Calculations on ordered In0.5Ga1.5O3 (space group Cm) with r2SCAN meta-GGA yield a mean Bader basin volume (In) of 11.5 Å³, a mean Bader basin volume (Ga) of 8.3 Å³ and a mean Bader basin volume (O) of 13.4 Å³.
Calculations on Ca6O5F (space group C2/m) with r2SCAN meta-GGA yield a nearest neighbours (Ca–O) of 2.32 Å and a nearest neighbours (Ca–F) of 2.48 Å.
Calculations on Ni5YSi3 (space group Pnma) with r2SCAN meta-GGA yield a field gradient Vzz (Y) of 2.54 ×10²¹ V/m² and a field gradient's asymmetry (Y) of 0.22.
Calculations on Ba7SiO13B3Br (space group P63mc) with r2SCAN meta-GGA yield a nearest neighbours (B–O) of 1.37 Å, a nearest neighbours (Si–O) of 1.63 Å, a nearest neighbours (Ba–O) of 2.64 Å and a nearest neighbours (Ba–Br) of 3.33 Å.
With r2SCAN+rVV10, we obtain for BaAs (space group Immm) a distance to the next valence band of 0.64 eV.
With r2SCAN+rVV10 shifted to the HSE06 gap, we obtain for SbAsTeSe2 (space group R3m) a refractive index at long wavelengths of 5.47, an electronic permittivity of 29.9, a refractive index at 589 nm of 5.69, a birefringence at long wavelengths of 0.575, a birefringence at 589 nm of 1.187 and an onset of direct absorption at 1 per μm of 0.81 eV.
Calculations on Al3AgCs2F12 (space group R-3m) with r2SCAN meta-GGA yield a mean Bader basin volume (Cs) of 35.0 Å³, a mean Bader basin volume (Ag) of 19.3 Å³, a mean Bader basin volume (Al) of 3.0 Å³ and a mean Bader basin volume (F) of 13.9 Å³.
With r2SCAN shifted to the HSE06 gap, we obtain for IrMgBaO6 (space group P312) a refractive index at long wavelengths of 2.75, an electronic permittivity of 7.55, a refractive index at 589 nm of 1.96, a birefringence at long wavelengths of 0.115, a birefringence at 589 nm of 0.513 and an onset of direct absorption at 1 per μm of 1.30 eV.
With r2SCAN+rVV10 shifted to the HSE06 gap, we obtain for CdIn2Se4 (space group I-42m) a refractive index at 589 nm (across c) of 2.85 and a refractive index at 589 nm (along c) of 2.93.
With r2SCAN meta-GGA, we obtain for Er3DyLi4S8 (space group R-3m) an electrons per atom (filled shells, Dy 5d) of 1.9, an electrons per atom (filled shells, Er 5d) of 1.8, an electrons per atom (filled shells, S 3p) of 4.9 and a band centre from the valence band top (filled shells, S 3p) of -1.82 eV.
Calculations on YSc2Al6 (space group P6/mmm) with r2SCAN meta-GGA yield a unscreened plasma energy of free electrons of 4.58 eV, a least unscreened plasma energy over polarisations of 3.73 eV, a lowest plasmon of 15.04 eV, a sunlight absorbed by an opaque piece of 44 %, a daylight through a 10 nm film of 24 % and a width of hyperbolic range of 0.00 eV.
Calculations on AlLiNa2H6 (space group Fm-3m) with r2SCAN shifted to the HSE06 gap yield an onset of direct absorption at 10 per μm of 6.20 eV, a direct absorption at 589 nm of 0.00 per μm and an efficiency of an ideal solar cell 0.5 μm thick by direct absorption of 0.0 %.
With r2SCAN+U, we obtain for Np2CdK3O9 (space group P3m1) a theoretical least direct gap of 1.25 eV and a theoretical band gap with spin-orbit coupling of 0.81 eV.
Calculations on olivine-type MnCaGeO4 with r2SCAN+U yield an elastic constant (C44) of 47.8 GPa, an elastic constant (C55) of 51.2 GPa and an elastic constant (C66) of 41.0 GPa.
Calculations on GaZnLa3Se7 (space group P63) with r2SCAN+rVV10 yield a hole mass (in the ab plane) of 1.7 m_e and a hole mass (along c) of 0.35 m_e.
With r2SCAN meta-GGA, we obtain for Ga4Pd3NiY2 (space group P-4m2) a volume of 17.8 Å³ per atom.
Calculations on Sn6Co4Mn (space group Cm) with r2SCAN meta-GGA yield a sizes of spin moments (with spin-orbit coupling, Mn) of 4.27 μB.
Calculations on PtZn3Sm4Ba4O15 (space group P63mc) with r2SCAN meta-GGA yield an electron density of states mass of 6.8 m_e, an effective density of conduction states at 300 K of 4.5e+20 per cm³, a distance to the next conduction band of 0.00 eV, a hole mass of 12 m_e, a hole density of states mass of 16 m_e and an effective density of valence states at 300 K of 1.6e+21 per cm³.
With r2SCAN+rVV10, we obtain for Hg3SnTe2F6 (space group P-3m1) a hole mass (in the ab plane) of 1.9 m_e and a hole mass (along c) of 1.7 m_e.
With r2SCAN+U, we obtain for MoMnO4 (space group Cmcm) a Neel temperature of 15 K, a mean field temperature of 24 K, a Curie Weiss temperature of -29 K, a magnon bandwidth of 2.6 meV, a fastest magnon speed of 1.2 km/s and a slowest magnon speed of 0.50 km/s. In experiments on MoMnO4 (C2/m), the Néel temperature is 13 K (single crystal) and the Curie-Weiss temperature is -31 K (single crystal, Curie-Weiss fit above 30 K).
Calculations on CsCN7 (space group P212121) with r2SCAN shifted to the HSE06 gap yield an onset of direct absorption at 1 per μm of 4.79 eV, a theoretical onset above band gap of 0.20 eV, an onset of direct absorption at 10 per μm of 4.79 eV, a direct absorption at 589 nm of 0.00 per μm and an efficiency of an ideal solar cell 0.5 μm thick by direct absorption of 0.0 %.
With r2SCAN shifted to the HSE06 gap, we obtain for GeP7 (space group P21/c) a refractive index at long wavelengths of 3.39, an electronic permittivity of 11.5, a refractive index at 589 nm of 4.10, a birefringence at long wavelengths of 0.095, a birefringence at 589 nm of 0.295 and an onset of direct absorption at 1 per μm of 1.67 eV.
With r2SCAN meta-GGA, we obtain for AgAsOS (space group P21) a hole mass (along b) of 0.63 m_e, a hole mass (at 4° from the normal to the bc plane) of 1.1 m_e and a hole mass (at 4° from c) of 16 m_e.
Calculations on AlCuFrF6 (space group Imma) with r2SCAN meta-GGA yield an energy of formation of -3.06 eV per atom.